DFT results

KLiNb2O6 (space group R3m) by HSE12s → calculated bandgap 4.2 eV
rhombohedral ZnMn3Te4 (space group R3m, rhombohedral) by optPBE-vdW (remark: not the ground state) → calculated bandgap 0.0 eV